DFT results

At the B3LYP-D4/C-PCM with no outer waters level, aqueous [Cu(C2H6O2)(H2O)2]⁺ (distorted T-shaped, singlet, ligand bound by 1 alcohol OH, protonated at alcohol O and coordinated alcohol O; ligand, in any protonation state: ethylene glycol) shows a bond length between Cu and the ligand's alcohol OH of 2.257 Å, a shortest Cu–OH2 bond length of 1.956 Å and a longest Cu–OH2 bond length of 1.967 Å.